Simulation summary

Q: What does r²SCAN give for tetragonal La4Cu2N [I4/mmm]?
A: The Re(ε) at 633 nm is 0.83 and the imaginary permittivity ε″ at 633 nm is 16.

Q: What does r²SCAN give for Mg2Zn3Al2 [C2/m]?
A: The Re(ε) at 633 nm is -29 and the imaginary permittivity ε″ at 633 nm is 32.

Q: What does r²SCAN give for tetragonal La4Cu2O [I4/mmm]?
A: The Re(ε) at 633 nm is -3.2 and the imaginary permittivity ε″ at 633 nm is 17.

Q: What does r²SCAN give for orthorhombic ThHf2N4 [Cmcm]?
A: The Re(ε) at 633 nm is 10 and the imaginary permittivity ε″ at 633 nm is 2.7.

Task: estimate the r²SCAN result for Hf2IrN2 [I4/mmm].
Answer: Re(ε) at 633 nm 5.5 and imaginary permittivity ε″ at 633 nm 5.2

Task: estimate the r²SCAN result for orthorhombic LaY2Si4 [Immm].
Answer: Re(ε) at 633 nm -0.77 and imaginary permittivity ε″ at 633 nm 17

Q: What does r²SCAN give for Sr3YIn4 [P4/mmm]?
A: The Re(ε) at 633 nm is -6.5 and the imaginary permittivity ε″ at 633 nm is 17.

Task: estimate the r²SCAN result for orthorhombic LaRh [Cmcm].
Answer: Re(ε) at 633 nm 1.7 and imaginary permittivity ε″ at 633 nm 27

Task: estimate the r²SCAN result for MgTi2W [P4/mmm].
Answer: Re(ε) at 633 nm 1.9 and imaginary permittivity ε″ at 633 nm 23

Q: What does r²SCAN give for tetragonal Ca2CuZn4Si3 [P-4m2]?
A: The Re(ε) at 633 nm is 8.6 and the imaginary permittivity ε″ at 633 nm is 14.

Q: What does r²SCAN give for Ca2RuIrSi2 [P-4m2]?
A: The Re(ε) at 633 nm is 1.4 and the imaginary permittivity ε″ at 633 nm is 14.

Q: What does r²SCAN give for orthorhombic Y2RuGe [Amm2]?
A: The Re(ε) at 633 nm is -3.9 and the imaginary permittivity ε″ at 633 nm is 23.

Task: estimate the r²SCAN result for CaLaCuAu [F-43m].
Answer: Re(ε) at 633 nm -2.0 and imaginary permittivity ε″ at 633 nm 12

Q: What does r²SCAN give for TiTaGeC [P-6m2]?
A: The Re(ε) at 633 nm is 0.80 and the imaginary permittivity ε″ at 633 nm is 16.

Q: What does r²SCAN give for hexagonal Ti6Sn2S [P-62m]?
A: The Re(ε) at 633 nm is -3.9 and the imaginary permittivity ε″ at 633 nm is 21.

Task: estimate the r²SCAN result for tetragonal EuRu2Si2 [I4/mmm].
Answer: Re(ε) at 633 nm 3.9 and imaginary permittivity ε″ at 633 nm 15

Task: estimate the r²SCAN result for orthorhombic BaAg6Zn6 [Immm].
Answer: Re(ε) at 633 nm -17 and imaginary permittivity ε″ at 633 nm 15

Q: What does r²SCAN give for tetragonal YMg2Zn2 [I4/mmm]?
A: The Re(ε) at 633 nm is -12 and the imaginary permittivity ε″ at 633 nm is 14.

Q: What does r²SCAN give for TaNiAu [C2/m]?
A: The Re(ε) at 633 nm is 12 and the imaginary permittivity ε″ at 633 nm is 24.

Task: estimate the r²SCAN result for hexagonal Y5Ir3 [P63/mcm].
Answer: Re(ε) at 633 nm -4.7 and imaginary permittivity ε″ at 633 nm 19

Task: estimate the r²SCAN result for monoclinic Ti4IrGa [C2/m].
Answer: Re(ε) at 633 nm 2.5 and imaginary permittivity ε″ at 633 nm 29

Task: estimate the r²SCAN result for TaNb [P21/m].
Answer: Re(ε) at 633 nm -3.0 and imaginary permittivity ε″ at 633 nm 11

Task: estimate the r²SCAN result for rhombohedral BaIrCuZn [R3m].
Answer: Re(ε) at 633 nm -1.2 and imaginary permittivity ε″ at 633 nm 15

Q: What does r²SCAN give for cubic ordered Mg0.5Cd0.5Ag [Fm-3m]?
A: The Re(ε) at 633 nm is -7.2 and the imaginary permittivity ε″ at 633 nm is 4.1.

Q: What does r²SCAN give for tetragonal BaCu2Al9 [I41/amd]?
A: The Re(ε) at 633 nm is -26 and the imaginary permittivity ε″ at 633 nm is 26.

Q: What does r²SCAN give for tetragonal ordered TaW0.8Mo0.2 [P4/mmm]?
A: The Re(ε) at 633 nm is -3.2 and the imaginary permittivity ε″ at 633 nm is 15.

Task: estimate the r²SCAN result for ScCuGe2 [Cmcm].
Answer: Re(ε) at 633 nm -3.2 and imaginary permittivity ε″ at 633 nm 23

Task: estimate the r²SCAN result for hexagonal InTi4N3 [P63/mmc].
Answer: Re(ε) at 633 nm -9.4 and imaginary permittivity ε″ at 633 nm 29

Q: What does r²SCAN give for Pt7SnSi2 [I4/mmm]?
A: The Re(ε) at 633 nm is 0.19 and the imaginary permittivity ε″ at 633 nm is 24.

Task: estimate the r²SCAN result for CeYBiO2 [I4mm].
Answer: Re(ε) at 633 nm 3.2 and imaginary permittivity ε″ at 633 nm 2.8

Task: estimate the r²SCAN result for SrNi4Ge2 [I4/mcm].
Answer: Re(ε) at 633 nm -3.7 and imaginary permittivity ε″ at 633 nm 9.1

Task: estimate the r²SCAN result for SrNiRhSn2 [P4/nmm].
Answer: Re(ε) at 633 nm -5.9 and imaginary permittivity ε″ at 633 nm 13